1. Si migration along the Si⁰–Si³⁺–O path at a rough Si(001)/SiO2 interface (entry 25, Si–Si bond length 2.37 Å, Si–O–Si bond angle 141°): r2SCAN (VASP, on a learned potential's structure) defect formation energy E_form, taking the atom in crystalline silicon as the reference 3.37 eV, reaction energy of the hop 0.478 eV